Computed values

180° wall with an (010) wall plane in the polar o-phase (Pca2_1) of HfO₂, with the tetragonal pattern kept and the polar layers in register, strained across the polar axis by -1.5% along a and 0% along b; LDA on r²SCAN+rVV10 geometries (remark: not checked against measurements); wall energy 455 mJ/m²; barrier for the whole wall to move one step (with oxygen staying in its cation tetrahedron) 33.7 mJ/m²
180° wall with an (110) wall plane in the polar o-phase (Pca2_1) of ZrO₂, a twin that exchanges a and b, by the operation (b,-a,-c); r2SCAN (remark: not checked against measurements; the cell's two walls differ); wall energy 485 mJ/m²
the head-to-tail 90° domain wall on (011) in polar orthorhombic (Pca21) Hf0.5Zr0.5O2, a twin that exchanges b and c, by the operation (-a,c,b), cations ordered in planes that alternate along a; r2SCAN (remark: not checked against measurements); wall energy 546.9 mJ/m²; barrier for the whole wall to move one step (with oxygen staying in its cation tetrahedron) 136.0 mJ/m²; change in polarization across the wall (with oxygen staying in its cation tetrahedron) 73.6 μC/cm²
(10-10)-oriented 180° domain wall in AlN with the wurtzite structure, the zigzag inversion boundary IDB*, at +5% biaxial strain across the polar axis; PBEsol (remark: not checked against measurements); wall energy 187.7 mJ/m²; barrier for the whole wall to move one step 256.4 mJ/m²; change in polarization across the wall 216.4 μC/cm²
(11-20)-oriented 180° domain wall in ZnO with the wurtzite structure, the armchair inversion boundary, at -4% biaxial strain across the polar axis; r²SCAN+rVV10 (remark: not checked against measurements); wall energy 276.6 mJ/m²; barrier for the whole wall to move one step 225.6 mJ/m²; field that removes the barrier for the whole wall to move at 0 K 25 MV/cm; change in polarization across the wall 207.7 μC/cm²